DFT results

We ran DFT (r2SCAN) on Au7GaGe2 (Cmmm) and found that its volume-specific absorption cross-section σ<sub>abs</sub>/V of a small sphere in H₂O (400–700 nm) is 16 μm²/μm³ and its volume-specific absorption cross-section σ<sub>abs</sub>/V of a small sphere in H₂O (700–1350 nm) is 4.2 μm²/μm³.